Computed values

formula & system & method & result \\
\hline
an intermediate of the gas-phase oxidative addition RuCl2(CO)2 + H2 → RuH2Cl2(CO)2 & singlet, with both the old and the new bonds & ωB97X-D3(BJ) & H-H distance (bond that the reaction breaks) 0.80 Å; H-H Mayer bond order (bond that the reaction breaks) 0.72; Ru-H distance (bond that the reaction forms) 1.89 Å; Ru-H Mayer bond order (bond that the reaction forms) 0.23 \\
transition state for the oxidative addition reaction Ir(CH2CHCH2)(CO)2 + H2 → IrH2(CH2CHCH2)(CO)2 in the gas phase & singlet path, step 1 of 2 & ωB97X-D3(BJ) & H-H distance (bond that the reaction breaks) 0.77 Å; H-H Mayer bond order (bond that the reaction breaks) 0.89; Ir-H distance (bond that the reaction forms) 2.34 Å; Ir-H Mayer bond order (bond that the reaction forms) 0.09 \\
gas-phase TS for protolytic formation of SiHCl2I from SiH2Cl2 and HI with release of H2 & singlet path & ωB97X-D3(BJ) & H-H distance (forming bond) 0.91 Å; H-H Mayer bond order (forming bond) 0.44 \\
transition state of the gas-phase oxidative addition Ir(EtCp)(CO) + H2 → IrH2(EtCp)(CO) & triplet path & ωB97X-D3(BJ) & H-H distance (breaking bond) 1.03 Å; H-H Mayer bond order (breaking bond) 0.43; Ir-H distance (shorter forming bond) 1.65 Å; Ir-H Mayer bond order (shorter forming bond) 0.55; Ir-H distance (longer forming bond) 1.70 Å; Ir-H Mayer bond order (longer forming bond) 0.52 \\